We ran r2SCAN on Ni6IrZn3Ga2 (P1) and found that its mass density is 10.26 g/cm³, its decomposition energy ΔEd (compound minus competing phases) is 28 meV per atom, its atomisation energy per atom is 4.04 eV atom⁻¹ and its N(EF) is 0.44 per eV per atom. We ran r2SCAN+rVV10 on CsHf3ZrN5 (R3m) and found that its mass density is 10.03 g/cm³, its decomposition energy ΔEd (compound minus competing phases) is 44 meV per atom, its atomisation energy per atom is 6.81 eV atom⁻¹ and its N(EF) is 0.18 per eV per atom.